DFT results

| Crystal | Space group | System | Method | Remark | Result |
|---|---|---|---|---|---|
| C-type Y₂O₃ | - | complex formed by the H interstitial and a Si atom occupying an Y lattice site (Hᵢ–Si_{Y}), lowest-energy configuration for each charge state | hybrid DFT (HSE06) | its two charges lie on unlike sites or axes; not checked against measurements | E(0/+2) - E_VBM 3.60 eV; linear pressure coefficient of ε(+2/0) − E_VBM 32 meV/GPa; pressure coefficient of the (+2/0) transition level relative to the conduction band, as depth below the CBM -3 meV/GPa |
| gas-phase reaction [PbEt2]2 → 2 PbEt2 | - | - | r2SCAN-D4//PBE0-D3(BJ) | not checked against measurements | dissociation enthalpy at 298 K 50.4 kJ mol⁻¹ |
| monoclinic ZrO₂ | P2₁/c | complex formed by a missing Zr atom and a Ta atom occupying a Zr lattice site (VZr–TaZr), at the energy minimum of the migration path | hybrid DFT (HSE06) | a rival form or path lies close; not checked against measurements | algebraically smallest eigenvalue of Pij, the elastic dipole tensor, in the -3 charge state with EF at the valence-band edge (positive if the crystal expands) -5.4 eV; middle principal elastic dipole moment at charge -3, Fermi level at VBM (sign convention: positive expands the crystal) 1.0 eV; highest principal component of the elastic dipole tensor, P_max (charge state -3, Fermi level at the valence band maximum, positive for expansion of the host) 12.0 eV |
| amorphous form of InGaZnO₄ | - | H atom (neighbours Zn at 1.66 Å (which has 3 O), Zn at 1.75 Å (3 O); nearest O at 2.69 and 2.70 Å) at an O vacancy holding one H (charge -1; as H on metal; the missing O was bonded to 1 In and 3 Zn; nearest metals Zn at 1.7 Å, Zn at 1.9 Å, Zn at 2.6 Å, In at 3.1 Å and Ga at 3.3 Å) | HSE06 on r2SCAN geometries | such values missed their lab check, which had only other elements; a learned potential made the glass; metals trap two of the electrons, and in HSE06 such forms are almost never as stable as charge +1 | ²H QCC (C_Q) 0.056 MHz; asymmetry parameter η of the electric field gradient tensor 0.44 |